DFT results

Within HSE06, Zr substituting for Hf (site 2 of 2) in Hf4GaGeC2 in P-6m2 (1 in 16) is found to have a N(E) within ~0.4 eV of E_F of 0.268 states/eV per atom.
Within HSE06, the (010) face of LaRu₂B₂ in Fddd (d_slab = 6.8 Å) is found to have a N(E) within ~0.2 eV of E_F of 0.486 states/eV per atom.
Sc on the Al site (site 2 of 5) in TiAl₃ in I4/mmm (doped with 8.33% scandium) was studied in r2SCAN, where its N(E) within ~0.4 eV of E_F equals 0.489 states/eV per atom.
Br substituting for O (next to 2 Sc and 1 Ta) in wolframite-type ScTaO4 in P2/c (1 in 16) was studied in vdW-DF2, where its total spin moment per cell equals 1 Bohr magnetons.
Pu₂Ni₂Sn in P4/mbm was studied in HSE06 (remark: not the ground state), where its calculated E_gap equals 0.00 eV.
Within LDA, a (111) film of Pt (thickness: approx. 9 Å) is found to have a WF of 6.03 eV.
The (001) face of FePdSb₄ in P2₁/c (d_slab = 6.4 Å) was studied in r2SCAN (remark: doubtful), where its WF equals 4.48 eV.
The (100) face of Ru₂NiCuAl₄ in I4mm (d_slab = 10.0 Å) was studied in r2SCAN, where its WF equals 4.92 eV.
Within PBEsol, Au₈Sb in I4/mmm is found to have a single-crystal elastic constant C33 of 161.6 GPa, a single-crystal elastic constant C44 of 24.52 GPa, a Poisson's ratio (Voigt–Reuss–Hill average) of 0.454, a longitudinal wave velocity of the polycrystalline aggregate of 3.123 km/s, a transverse elastic wave velocity in the polycrystal of 0.906 km/s and an elastic-constant Debye temperature T_D of 117.7 K.
Within r2SCAN+SOC, LaScGa₂ in P4/mmm is found to have a N(E) within ~0.4 eV of E_F of 0.579 states/eV per atom.
Within GAM, Sb on the S site in ordered ZnS₀.₂₅Se₀.₇₅ in P-43m (1 out of 4) is found to have a ΔE_sub of 2.63 eV.
Within vdW-DF-C09, the (010) face of YTaN₂O in Pmc2₁ (d_slab = 10.9 Å) is found to have an ionization potential (IP) of 4.99 eV.
Within r2SCAN, the (11-20) face of ordered Zr₂CTe₀.₅Se₀.₅ in P-6m2 (d_slab = 8.7 Å) is found to have a mean NN distance of 2.396 Å, a height difference between the highest and lowest nuclei in the film of 8.317 Å and a shortest nearest-neighbor distance of 2.206 Å.
Within r2SCAN, Pd on the Nb site in fergusonite YNbO₄ in C2/c (1 out of 8) is found to have a ΔE_sub of 11.22 eV.
Within PET-OMat-S (machine-learned potential), SrMgPd₂Ga in I-4m2 is found to have a heat of formation of -0.65 eV atom⁻¹.
Within HISS, the (100) face of ZrAu₂Al₂ in P4/nmm (d_slab = 4.1 Å) is found to have a WF of 4.18 eV.
Within HSE06, Au substituting for Cu in La3Cu2Zn7 in C2/m (1 in 6) is found to have a N(E) within ~0.4 eV of E_F of 0.514 states/eV per atom.
The (010) surface of LaSb2 in P21/c (14.5 Å film) was studied in HSE06, where its calculated E_gap equals 0.00 eV. In experiments on bulk LaSb2 (Cmce), the band gap is 0 eV (a metal, no gap).
Within SOGGA, a (110) film of Ni₂AgSi (thickness t ≈ 8 Å (ordered-cell indices), Au substitution at the outermost Ag sites) is found to have a WF of 4.83 eV.
Li substituting for Zn in Sc2Rh4ZnSn in R-3m (1 in 4) was studied in r2SCAN, where its cell length a equals 4.445 Å, its lattice parameter c equals 21.80 Å, its avg. dopant–NN distance (8 neighbors) equals 2.722 Å and its relative change in volume per atom equals 0.019 %.
Bi substituting for Ti in TiAl2 in I41/amd (1 in 8) was studied in HSE06, where its N(E) within ~0.4 eV of E_F equals 0.387 states/eV per atom.
Within PET-MAD-S 1.6 (machine-learned potential), the (110) face of MgAgSn in F-43m (d_slab = 18.2 Å) is found to have an E_surf of 0.89 J/m^2.
Ir₁₆NiPt in C2/m was studied in r2SCAN, where its density equals 21.78 g/cm3, its mean NN distance equals 2.681 Å, its cell length a equals 8.995 Å, its b lattice parameter equals 8.138 Å, its lattice parameter c equals 7.663 Å and its lattice angle β of the conventional cell equals 115.2 °.
Bi substituting for Si in Pt3Si in C2/m (1 in 8) was studied in r2SCAN, where its ΔE_sub equals 3.16 eV.
Ge on the In site (next to 4 Sb) in ordered In₀.₅Al₀.₅P₀.₅Sb₀.₅ in R3m (1 out of 8) was studied in r2SCAN, where its ΔE_sub equals 0.86 eV.
Sb on the Sn site in ordered Sn₀.₁₂₅Ge₀.₂₅Si₀.₆₂₅ in P-42m (1 out of 4) was studied in PBEsol, where its calculated HOMO-LUMO gap equals 0.000 eV.
Within r2SCAN+SOC, a neutral native Sc interstitial in Sc₈RuCu₂ in P-1 (vs. pure elements, 33 atoms/cell) (remark: doubtful: it includes the strain energy of another functional's geometry) is found to have a defect formation enthalpy ΔH_f of 2.83 eV.
Within MACE-MPA-0 (machine-learned potential), W substituting for Ti in Ti2Ga in I4/mmm (1 in 18) is found to have a ΔE_sub of 0.61 eV.
Within HSE06, a (100) film of CaCuP2 (about 10 Å thick (on the ordered crystal's own axes)) is found to have a calculated E_gap of 0.00 eV.
Within r2SCAN, B on the C site (site 2 of 8) in Nb₃Ti₅C₈ in R3m (doped with 4.17% boron) is found to have a N(E) within ~0.4 eV of E_F of 0.249 states/eV per atom.
The (11-20) face of YCuSi in P6₃/mmc (d_slab = 8.2 Å) was studied in LDA, where its WF equals 3.98 eV.
The (11-20) face of VWAl in P3m1 (d_slab = 10.8 Å) was studied in r2SCAN, where its E_surf equals 2.69 J/m^2.